Simulation summary

pristine TiN(100), surface Ti atom (bonded to 5 N, and to I of the adsorbate; 0.1 Å below the adsorbate-free surface's top heavy atom) beside intact adsorbed HI, adsorbed at a surface density of 0.86 × 10¹⁴ per cm²
functional: PBEsol ΔSCF on r2SCAN+rVV10 geometries
remark: its lab check passed, but had no case like this; its calibration, in a metal, may not carry over; at best metastable, as a reacted form is lower
Ti 2p3/2 core-level binding energy (CLBE, Fermi-level reference, aligned to one measured peak): 454.80 eV

chlorinated rutile TiO2(110), with 2.6 terminal Cl and 2.6 bridging Cl per nm², surface Ti atom (bonded to 5 O, and to O of the adsorbate; 2.6 Å below the adsorbate-free surface's top heavy atom) beside intact adsorbed MeOH, coverage 0.87 per nm²
functional: PBEsol ΔSCF on r2SCAN+rVV10 geometries
remark: its lab check passed, but had no case like this; its calibration, in a metal, may not carry over; less sure, as electrons probably drifted into a level that the hole pulls down; less sure for a transition metal in a compound
BE(Ti 2p3/2) relative to E_vac of the surface prior to adsorption (single-line experimental calibration): 463.89 eV

clean C54-TiSi2(001), surface Ti atom (bonded to 8 Si, and to Br of the adsorbate; 0.1 Å above the adsorbate-free surface's top heavy atom; one of 2 alike) beside reacted SiBr4 (split into Br2Si (on Si and Ti) and 2 × Br (on Ti)), adsorbed at a surface density of 0.64 × 10¹⁴ per cm²
functional: PBEsol ΔSCF on r2SCAN+rVV10 geometries
remark: its lab check passed, but had no case like this; the thin slab distorts; the surface is metastable, as it has a lower form; its calibration, in a metal, may not carry over; other products may be lower
Ti 2p3/2 core-level binding energy (CLBE, Fermi-level reference, aligned to one measured peak): 454.08 eV